{"compound": "amorphous HfO2 with 6.7 OH per 100 Å² of surface", "system": "reaction O-H* + Mo(C6H6)2 → O-Mo(C6H6)(C6H6·H)*, lateral cell area: 1.19 nm²", "method": "r²SCAN+rVV10", "remark": "this method missed its lab check on barriers; a lower path may exist; one patch of a glass that a learned potential made", "activation barrier relative to the adsorbed state [eV]": 1.64}
{"compound": "amorphous InGaZnO4 of low density (5.53 g/cm³)", "system": "Ga atom (bonded to 4 O; 3.32 Å from the defect) at an O vacancy (charge +2; the missing O was bonded to 1 In, 1 Ga and 1 Zn; nearest metals Ga at 2.0 Å, Zn at 2.1 Å, In at 2.3 Å, Ga at 2.6 Å and Ga at 3.3 Å)", "method": "DFT-r2SCAN", "remark": "such values missed their lab check; a learned potential made the glass; includes a lasting rearrangement of the glass", "⁷¹Ga C_Q [MHz]": 26.3, "EFG asymmetry parameter η": 0.11}
{"compound": "otherwise clean Si(001)-2×1, with one P atom just under the site", "system": "reaction BH2* → BH* + H* (decomposition of an adsorbed fragment; the group's H moves to a surface Si atom that is three or more bonds from its site, and its B atom bonds to a surface Si atom that is two bonds from its site) at the two atoms of one dimer (Si-BH2 and Si-H), 2.36 nm² cell", "method": "transition-state theory on RPBE//r²SCAN+rVV10", "remark": "r2SCAN+rVV10 missed its lab check on barriers; its electronic state is in doubt; the surface rearranged as it relaxed", "base-10 logarithm of the barrier-crossing rate constant in s⁻¹ at 400 °C": 4.3, "base-10 logarithm of the barrier-crossing rate constant in s⁻¹ at 600 °C": 6.3, "base-10 logarithm of the barrier-crossing rate constant in s⁻¹ at 800 °C": 7.6, "base-10 logarithm of the barrier-crossing rate constant in s⁻¹ at 1000 °C": 8.4}
{"compound": "amorphous MoO3 with 4.1 OH/nm² (model of the native oxide on Mo)", "system": "HfCl4 adsorbed on a full inhibitor layer of butanethiol (bound by BuSH + OH* → C4H9S* + H2O; 4.1 per nm²), 1.46 nm² slab cell, gas phase at 10 Pa", "method": "transition-state theory on optB88-vdW//r²SCAN+rVV10", "remark": "not checked against measurements; one patch of a glass that a learned potential made; with estimated vibrations", "log10 of the equilibrium fractional coverage by the intact molecule at 250 °C, ignoring reactions": -7.1}
{"compound": "intermediate in the aqueous cleavage of the Si-N bond of Si(OH)3-NH2 (a cluster model of silicon nitride) by H3PO4", "system": "1 further explicit water, etchant at 1 mol/L, associative path; at this point: adduct", "method": "B3LYP-D4/C-PCM", "silicon–nitrogen separation along the bond to the leaving group [angstrom]": 1.951}
{"compound": "single Mo adatom on 1 ML pseudomorphic Pd/W(110)", "method": "DFT-PBEsol", "remark": "not checked against measurements; functionals disagree on its spin; the added element's arrangement is assumed", "adatom migration barrier for hopping in the most favourable direction [eV]": 0.530}
{"compound": "CH3CHCH2 adsorbed on the Rh (111) facet", "method": "r²SCAN+rVV10//rev-vdW-DF2", "remark": "the same calculation in rev-vdW-DF2 missed its lab check on binding energies; the slab's lower magnetic state isn't used", "adsorption free energy in the harmonic approximation at 200 °C and 10 Pa [eV]": -0.28, "adsorption free energy in the harmonic approximation at 300 °C and 10 Pa [eV]": -0.03, "adsorption free energy in the harmonic approximation at 400 °C and 10 Pa [eV]": 0.23}
{"compound": "θ-CuAl2", "system": "substitutional Fe impurity at the Cu site (FeCu)", "method": "DFT-PBEsol", "remark": "not checked against measurements", "ΔEf at a hydrostatic volume change ΔV/V0 = -1.5% [meV]": -32, "ΔEf at a hydrostatic volume change ΔV/V0 = +1.5% [meV]": 32, "strain-induced change in formation energy, (001) biaxial strain of -2% [meV]": -2, "strain-induced change in formation energy, (001) biaxial strain of +2% [meV]": -15, "formation energy change ΔE_form (uniaxial stress ∥ [100], -1% strain) [meV]": 0, "formation energy change ΔE_form (uniaxial stress ∥ [100], +1% strain) [meV]": -2}
{"compound": "Si-O cleavage by aqueous HF/CH3COOH in a SiF3-OSi(OH)3 cluster representing SiO2", "system": "3 extra explicit H2O, [preassociated etchant] = 1 M, associative mechanism", "method": "ωB97M-V/SMD//B3LYP-D4", "remark": "this method missed its lab check", "ΔE‡_elec(gas) contribution to ΔG‡ (25 °C) [kJ mol⁻¹]": 8.1, "continuum solvation contribution to the Gibbs energy of activation at 25 °C [kJ mol⁻¹]": -51.8, "vibrational zero-point term in the activation Gibbs energy at T = 25 °C [kJ mol⁻¹]": 6.4, "thermal enthalpy contribution to the Gibbs free energy of activation at 25 °C [kJ mol⁻¹]": -2.3, "activation entropy term −TΔS‡ at 25 °C [kJ mol⁻¹]": 64.8}
{"compound": "wurtzite MgO with 4 Be for Mg in 16 formula units", "system": "lowest arrangement found, stress-free, space group Pmc21", "method": "r²SCAN+rVV10", "remark": "not checked against measurements; the wurtzite cell's phonons weren't tested", "average length of the bonds to magnesium [angstrom]": 2.018, "Mg effective coordination number": 4.6, "average length of the bonds to beryllium [angstrom]": 1.655, "Be effective coordination number": 3.8}
{"compound": "BuPO3H2 adsorbed on amorphous SiO2 with 2.1 OSiMe3 and 2.1 OH per nm²", "system": "coverage 0.69 × 10¹⁴ cm⁻², molecular state", "method": "ωB97M-V//r²SCAN+rVV10", "remark": "not checked against measurements; one small patch, and a learned potential made the glass; the surface is metastable, as it has a lower form", "ΔE_ads (negative means binding) [eV]": -1.46}
{"compound": "Br in place of one Si atom in the top plane of the Si-terminated MnP-type RhSi(011) surface", "system": "cell edges b₀ < a₀ < c₀", "method": "r²SCAN+rVV10 on rescaled rev-vdW-DF2 geometries", "remark": "the same calculation in rev-vdW-DF2 missed its lab check on pure metals; reference state: a whole plane shifted sideways, so it may depend on the slab's size", "solute segregation energy (zero at the corresponding site 4.2 Å deep, negative where this site is more stable) [eV]": -3.14}